Simulation summary

Within RPA on r2SCAN's orbitals, Ag interstitial in hydrogenated amorphous silicon carbonitride (a-SiCN:H, 39 at.% H) (charge q = +1, average of all cells) (remark: not checked against measurements; the glass is a bond-switching model; from 1 of 4 cells) is found to have a r2SCAN-referenced change in the barrier to diffuse 10 Å away from the lowest site of 0.16 eV.